First-principles data

Crystal & Symmetry & System & Method & Remark & Result \\
\hline
Mg3GeSe4 & I-42m & on the lattice of Mg3SnSe4 & r2SCAN meta-GGA & - & avg. NN distance r$_{NN}$ 2.638 Å; ⟨d⟩ from the Ge site to its 4 NNs 2.772 Å \\
In$_{2}$MgSiO$_{6}$ & R-3 & - & DFT-LDA & - & Debye temperature from elastic constants 605.4 K \\
AlGa$_{3}$SbAs$_{3}$ & Pmm2 & - & MACE-MPA-0 (machine-learned potential) & - & heat of formation -0.30 eV per atom \\
CoTa$_{4}$P & I422 & - & PET-OMat-S (machine-learned potential) & - & elastic tensor component C$_{44}$ 115.3 GPa; ν$_{H}$ 0.285; longitudinal sound speed in the polycrystalline material 4.983 km s⁻¹; aggregate shear-wave velocity V$_{S}$ 2.732 km s⁻¹; Debye temperature from elastic constants 363.1 K \\
Al$_{3}$Ga$_{2}$InAs$_{6}$ & P3m1 & +1.5% biaxial strain in the (0001) plane & PET-OMAD-S+D3(BJ) (machine-learned potential) & without LO-TO splitting & highest phonon wavenumber at q = 0 (without LO–TO splitting) 368 1/cm \\
Sr4Ga6O12Te & I-43m & - & r2SCAN meta-GGA & - & m$_{e}$* 0.37 m0 \\
GaZn$_{2}$Ir$_{4}$Mg & P4/mmm & - & MACE-MPA-0 (machine-learned potential) & - & min. optical phonon freq. at Γ (imag. as negative) 60.18 1/cm \\
Cd$_{2}$Mg$_{2}$Ca & I4/mmm & - & PET-OMat-S (machine-learned potential) & - & min. optical phonon freq. at Γ (imag. as negative) 69.66 1/cm \\
Ag$_{4}$Rh & I4/m & +2.4% uniaxial strain along [001] & PBEsol+DMFT & - & largest persistent d-electron local moment in the paramagnet 0.179 Bohr magnetons; maximum equal-time d-shell moment 1.138 Bohr magnetons; quasiparticle mass enhancement 1/Z 1.260 \\
Zn$_{7}$S$_{5}$Te$_{2}$ & R3m & - & PET-MAD-S 1.6 (machine-learned potential) & - & min. optical phonon freq. at Γ (imag. as negative) 30.27 1/cm; orientation-averaged phonon thermal conductivity at room temperature 10.99 W/(m K); lattice thermal conductivity perpendicular to the c axis at room temperature 12.02 W/(m K); lattice contribution to the c-axis thermal conductivity at room temperature 8.936 W/(m K); average κ$_{L}$ at room temperature (isotopically pure) 11.43 W/(m K) \\
Sc$_{2}$AgAsSe$_{2}$ & I-4m2 & - & MS0 & - & m$_{e}$* 1.15 m0 \\
IrLaSb & I4$_{1}$md & - & DFT (PBEsol) & without LO-TO splitting & highest phonon wavenumber at q = 0 (without LO–TO splitting) 224 1/cm \\